Calculated properties

We ran SevenNet-l3i5 (machine-learned potential) on tetragonal MnAuAg [I4mm] and found that its lowest optical phonon at the zone centre (negative if imaginary) is 95.32 cm⁻¹. When monoclinic Ru<sub>2</sub>Co<sub>3</sub>Ni<sub>2</sub> [Cm] is calculated with r²SCAN (remark: doubtful), the lowest optical phonon at the zone centre (negative if imaginary) is 130.6 cm⁻¹. When Sc2PdAg [P4/mmm] is calculated with PBEsol, the lowest optical phonon at the zone centre (negative if imaginary) is 88.92 cm⁻¹. We ran PBEsol on InAl2P2Sb [I-4m2] and found that its lowest optical phonon at the zone centre (negative if imaginary) is 66.11 cm⁻¹. We ran PBEsol on orthorhombic NaCaClBr<sub>2</sub> [Cmcm] and found that its lowest optical phonon at the zone centre (negative if imaginary) is 28.39 cm⁻¹. We ran PET-MAD-S 1.6 (machine-learned potential) on Ti4W [P21/m] and found that its lowest optical phonon at the zone centre (negative if imaginary) is 89.35 cm⁻¹. When monoclinic Y<sub>2</sub>Mo<sub>2</sub>Ge<sub>2</sub>C [C2/m] is calculated with MACE-MPA-0 (machine-learned potential), the lowest optical phonon at the zone centre (negative if imaginary) is 90.84 cm⁻¹. We ran EAM (force field) on trigonal Pd<sub>7</sub>Ag<sub>2</sub> [P-31m] and found that its lowest optical phonon at the zone centre (negative if imaginary) is 68.47 cm⁻¹. When Sc4AsS3 [I4/mmm] is calculated with PET-OMAD-S (machine-learned potential), the lowest optical phonon at the zone centre (negative if imaginary) is 114.5 cm⁻¹. We ran PET-OMat-S (machine-learned potential) on triclinic Sr<sub>2</sub>GeAsSb [P-1] and found that its lowest optical phonon at the zone centre (negative if imaginary) is 36.73 cm⁻¹. When hexagonal Mg<sub>2</sub>PtSn [P6<sub>3</sub>/mmc] is calculated with PBEsol, the lowest optical phonon at the zone centre (negative if imaginary) is 48.16 cm⁻¹. When tetragonal CaRuIrSi<sub>2</sub> [I-4m2] is calculated with PBEsol, the lowest optical phonon at the zone centre (negative if imaginary) is 161.3 cm⁻¹. We ran PET-OMat-S (machine-learned potential) on monoclinic NiGeP<sub>3</sub> [Cc] and found that its lowest optical phonon at the zone centre (negative if imaginary) is 98.22 cm⁻¹. We ran EAM (force field) on rhombohedral Ag<sub>3</sub>Cu [R-3m] and found that its lowest optical phonon at the zone centre (negative if imaginary) is 55.45 cm⁻¹. When orthorhombic Ti<sub>5</sub>Ru<sub>6</sub>Al [Immm] is calculated with PBEsol, the lowest optical phonon at the zone centre (negative if imaginary) is 140.3 cm⁻¹. We ran MACE-MPA-0 (machine-learned potential) on LaNiGeN [P4/nmm] and found that its lowest optical phonon at the zone centre (negative if imaginary) is 69.35 cm⁻¹. We ran PET-OMat-S (machine-learned potential) on La2PdCu [Amm2] and found that its lowest optical phonon at the zone centre (negative if imaginary) is 67.63 cm⁻¹. We ran PET-OMAD-S (machine-learned potential) on monoclinic Ag<sub>2</sub>HgGeS<sub>3</sub>Te [Cm] and found that its lowest optical phonon at the zone centre (negative if imaginary) is 28.27 cm⁻¹. We ran PBEsol on Ca3Ir2Ge4 [C2/m] and found that its lowest optical phonon at the zone centre (negative if imaginary) is 72.05 cm⁻¹. When cubic ZrPdNiSn [F-43m] is calculated with SevenNet-0 (machine-learned potential), the lowest optical phonon at the zone centre (negative if imaginary) is 48.20 cm⁻¹. When orthorhombic AuSn<sub>4</sub>Sb<sub>3</sub> [Pmn2<sub>1</sub>] is calculated with PBEsol, the lowest optical phonon at the zone centre (negative if imaginary) is 19.49 cm⁻¹. When tetragonal Ti<sub>2</sub>TaMn<sub>3</sub> [P4/mmm] is calculated with PET-OMat-S (machine-learned potential), the lowest optical phonon at the zone centre (negative if imaginary) is 85.01 cm⁻¹. When monoclinic K<sub>2</sub>N<sub>2</sub>F [C2/m] is calculated with PET-MAD-S 1.6 (machine-learned potential), the lowest optical phonon at the zone centre (negative if imaginary) is 115.2 cm⁻¹. When tetragonal Mg<sub>4</sub>Sc<sub>5</sub>Ni [P4/mmm] is calculated with PBEsol, the lowest optical phonon at the zone centre (negative if imaginary) is 60.81 cm⁻¹. When tetragonal IrCoGa<sub>2</sub> [P4/mmm] is calculated with PBEsol, the lowest optical phonon at the zone centre (negative if imaginary) is 107.8 cm⁻¹. We ran PBEsol on Y2ZrN3 [P-3m1] and found that its lowest optical phonon at the zone centre (negative if imaginary) is 134.2 cm⁻¹. When monoclinic KScTi<sub>2</sub>O<sub>6</sub> [C2/c] is calculated with PBEsol, the lowest optical phonon at the zone centre (negative if imaginary) is 39.70 cm⁻¹. We ran PET-OMat-S (machine-learned potential) on Ag8P [I4/mmm] and found that its lowest optical phonon at the zone centre (negative if imaginary) is 65.99 cm⁻¹. We ran MACE-MPA-0 (machine-learned potential) on Fe2CoPtNi2 [P4mm] and found that its lowest optical phonon at the zone centre (negative if imaginary) is 76.01 cm⁻¹. We ran PBEsol on tetragonal Mg<sub>3</sub>HfPd<sub>4</sub> [P4/mmm] and found that its lowest optical phonon at the zone centre (negative if imaginary) is 59.88 cm⁻¹. When orthorhombic CsK<sub>2</sub>Cl<sub>3</sub> [Immm] is calculated with PBEsol, the lowest optical phonon at the zone centre (negative if imaginary) is 52.83 cm⁻¹. When orthorhombic SrZn<sub>2</sub>Al<sub>5</sub> [Immm] is calculated with PBEsol, the lowest optical phonon at the zone centre (negative if imaginary) is 84.77 cm⁻¹.